Computed values

Compound	Case	Functional	Remark	Result
reaction Ru(tmm)(CO)3* → Ru(CO)3* + tmm* on Ru(10-15) precovered with 8.9 CO per nm²	1.69 nm² cell, tmm: trimethylenemethane	rev-vdW-DF2	the saddle has no imaginary mode on a rigid slab	Ru-C separation at the saddle point for the dissociating bond 3.40 Å; net QTAIM charge on the adsorbate in the transition state -0.57 e; ΔE_ZPE‡ for the forward reaction -0.04 eV
reaction RuCp2* → Ru(Cp)* + (Cp)* on Al-terminated RuAl(100) precovered with 14.9 Al per nm²	in-plane cell area 1.61 nm²	rev-vdW-DF2	the layer is metastable; DFT didn't follow the whole path	Ru-C separation at the saddle point for the dissociating bond 2.22 Å; magnitude of the imaginary vibrational wavenumber at the saddle point, slab kept rigid 82 1/cm; net QTAIM charge on the adsorbate in the transition state -0.87 e; ΔE_ZPE‡ for the forward reaction -0.02 eV